1. gas-phase dissociation SiMeBr3 → SiMeBr2 + Br: ωB97M-V//ωB97X-D3(BJ) (remark: not checked against measurements) bond dissociation energy at 0 K 3.96 eV
2. the gas-phase dissociation B(SiMe3)Cl2 → BCl2 + SiMe3: CCSD(T)//ωB97X-D3(BJ) (remark: not checked against measurements) bond dissociation energy at 0 K 3.87 eV